{"formula": "HgPt₂Si₄Zn", "sg": "P-3m1", "xc": "SevenNet-l3i5 (machine-learned potential)", "remark": "doubtful: the cell and its end members may not have kept one structure", "E_mix (ref. PtZnSi₂ and PtHgSi₂, both P-3m1) [meV per atom]": -10.06}